DFT results

PBEsol predicts that LaFeMnSi2 in I-4m2 has an average DOS within approximately ±0.2 eV of the Fermi level of 0.639 states/eV per atom, a spin polarization ratio near the Fermi energy of -14.97 % and a maximum local spin moment of 2.130 μB.